monoclinic (P21/c) Hf0.5Zr0.5O2 with Al on 12.5% of the cation sites, Si on 6.25% of the cation sites and compensating vacancies on 3.12% of the O sites, stress-free, one quasi-random Hf13Zr13Al4Si2O62 cell
functional: r2SCAN+rVV10
density: 7.128 g/cm³
effective polar phonon frequency: 347 cm-1

amorphous W36Si14N50
functional: r2SCAN
remark: not checked against measurements; a learned potential made the glass
density: 10.64 g/cm³
rough bulk modulus: 210 GPa

polar orthorhombic (Pca21) HfO2 with Y on 6.25% of the cation sites and Nb on 6.25% of the cation sites, (001) film at -2% biaxial strain, one quasi-random Hf28Y2Nb2O64 cell
functional: r2SCAN+rVV10
density: 10.216 g/cm³
effective polar phonon frequency: 324 cm-1

tetragonal P42/nmc HfO2 with Gd and Nb substituting 6.25% and 6.25% of the cations, respectively, stress-free, one quasi-random Hf28Gd2Nb2O64 cell
functional: r2SCAN+rVV10
remark: the tetragonal cell is distorted, and is tetragonal only on average
density: 10.111 g/cm³
effective polar phonon frequency: 211 cm-1

Mo3Si in Pm-3n, vacancies created by randomly removing Mo atoms, 6.2 per 100 lattice sites, or 8% of the Mo sites
functional: PBEsol
density: 8.72 g/cm³
volume change from the perfect crystal with as many sites (uncertain by 0.5 points or more): -2.6 %

P21/c monoclinic phase of ZrO2 with Al dopants on 3.12% of cation sites and Ta co-dopants on 3.12%, stress-free, one quasi-random Zr30AlTaO64 cell
functional: r2SCAN+rVV10
density: 5.922 g/cm³
effective polar phonon frequency: 347 cm-1

strontium-doped wurtzite ZnO (33.3% of cation sites), stress-free, one quasi-random Zn32Sr16O48 cell
functional: r2SCAN+rVV10
density: 5.265 g/cm³
effective polar phonon frequency (perpendicular to c): 304 cm-1
effective polar phonon frequency (along c): 240 cm-1

Ca-doped tetragonal (P42/nmc) HfO2 with Ca on 6.25% of cation sites and compensating vacancies on 3.12% of O sites, stress-free, one quasi-random Hf30Ca2O62 cell
functional: r2SCAN+rVV10
remark: the tetragonal cell is distorted, and is tetragonal only on average
density: 10.038 g/cm³
effective polar phonon frequency: 254 cm-1

NiSi2 in Fm-3m, boron atoms randomly occupying silicon lattice sites, 5.8 per 100 lattice sites, or 9% of the Si sites
functional: PBEsol
density: 4.92 g/cm³
volume change from the perfect crystal with as many sites (uncertain by 0.5 points or more): -3.7 %

La-doped t-HfO2 (P42/nmc) with 6.25% cation substitution, 1.56% charge-compensating and 1.56% uncompensated O vacancies per O site, stress-free, one quasi-random Hf30La2O62 cell
functional: r2SCAN+rVV10
remark: the tetragonal cell is distorted, and is tetragonal only on average
density: 10.228 g/cm³
effective polar phonon frequency: 230 cm-1

Hf0.5Zr0.5O2 with the monoclinic P21/c structure, Mg acceptors on 6.25% of the cation sublattice, O-site vacancies (3.12%) providing charge compensation, clamped to the polar phase's (001) plane at +2% biaxial strain, in its own lowest orientation, one quasi-random Hf15Zr15Mg2O62 cell
functional: r2SCAN+rVV10
density: 7.622 g/cm³
effective polar phonon frequency: 347 cm-1

wurtzite AlN with Mg on 25% of the cation sites and Hf on 25% of the cation sites, stress-free, one quasi-random Al24Mg12Hf12N48 cell
functional: r2SCAN+rVV10
density: 5.454 g/cm³
effective polar phonon frequency (perpendicular to c): 586 cm-1
effective polar phonon frequency (along c): 435 cm-1

t-phase HfO2 (space group P42/nmc) with 6.25 cation% Sn, clamped to the polar phase's (111) plane at -2% biaxial strain, in its own lowest orientation, one quasi-random Hf30Sn2O64 cell
functional: r2SCAN+rVV10
remark: the tetragonal cell is distorted, and is tetragonal only on average
density: 10.116 g/cm³
effective polar phonon frequency: 286 cm-1

Hf0.5Zr0.5O2 with the monoclinic P21/c structure, La acceptors on 6.25% of the cation sublattice, O-site vacancies (1.56%) providing charge compensation, clamped to the polar phase's (001) plane at 0% biaxial strain, in its own lowest orientation, one quasi-random Hf15Zr15La2O63 cell
functional: r2SCAN+rVV10
density: 7.922 g/cm³
effective polar phonon frequency: 335 cm-1

tetragonal (P42/nmc) Hf0.25Zr0.75O2 with uncompensated vacancies on 3.12% of the O sites, stress-free, one quasi-random Zr24Hf8O62 cell
functional: r2SCAN+rVV10
density: 7.185 g/cm³
effective polar phonon frequency: 198 cm-1

Pca2₁ ZrO2 with 6.25% Al on cation sites, compensated by vacancies on 1.56% of O sites, (111) film at -1% biaxial strain, one quasi-random Zr30Al2O63 cell
functional: r2SCAN+rVV10
remark: the polar phase is strongly distorted
density: 5.916 g/cm³
effective polar phonon frequency: 258 cm-1

Be-doped tetragonal (P42/nmc) ZrO2 with Be on 3.12% of cation sites and compensating vacancies on 1.56% of O sites, clamped to the polar phase's (111) plane at -2% biaxial strain, in its own lowest orientation, one quasi-random Zr31BeO63 cell
functional: r2SCAN+rVV10
density: 5.983 g/cm³
effective polar phonon frequency: 228 cm-1

solid Ga(C7H11N2)(Me)2 (C7H11N2 has SMILES CN(C)Cc1ccc[n-]1), molecular crystal, space group P21/c, 4 formula units per primitive cell, hypothetical packing copied from the Al analogue
functional: rev-vdW-DF2
density: 1.386 g/cm³
lattice constant along the unique axis: 8.952 Å

solid In(C6H13O)3(C7H10N2) (C6H13O has SMILES CCC(C)([O-])CC, C7H10N2 has SMILES CN(C)c1ccncc1), molecular crystal, space group P21/c, 4 formula units per primitive cell
functional: rev-vdW-DF2
density: 1.321 g/cm³
lattice constant along the unique axis: 15.698 Å

Pca2₁ ZrO2 with 12.5% Gd on cation sites, compensated by vacancies on 3.12% of O sites, stress-free, one quasi-random Zr28Gd4O62 cell
functional: r2SCAN+rVV10
remark: a more distorted form of the stress-free polar phase is lower
density: 6.202 g/cm³
effective polar phonon frequency: 280 cm-1

Cu in Fm-3m, aluminum atoms randomly occupying copper lattice sites, 2.9 per 100 lattice sites
functional: PBEsol
density: 9.11 g/cm³
volume change from the perfect crystal with as many sites (uncertain by 0.5 points or more): 1.1 %

Hf0.75Zr0.25O2 with the monoclinic P21/c structure, Ba acceptors on 3.12% of the cation sublattice, O-site vacancies (1.56%) providing charge compensation, stress-free, one quasi-random Hf23Zr8BaO63 cell
functional: r2SCAN+rVV10
density: 8.949 g/cm³
effective polar phonon frequency: 339 cm-1

HfO2 with the monoclinic P21/c structure, Al acceptors on 12.5% of the cation sublattice, O-site vacancies (3.12%) providing charge compensation, clamped to the polar phase's (001) plane at +2% biaxial strain, in its own lowest orientation, one quasi-random Hf28Al4O62 cell
functional: r2SCAN+rVV10
density: 9.344 g/cm³
effective polar phonon frequency: 334 cm-1

wurtzite GaN with Y on 16.7% of the cation sites, (0001) film at 0% biaxial strain, one quasi-random Ga40Y8N48 cell
functional: r2SCAN+rVV10
density: 5.890 g/cm³
effective polar phonon frequency (perpendicular to c): 517 cm-1
effective polar phonon frequency (along c): 462 cm-1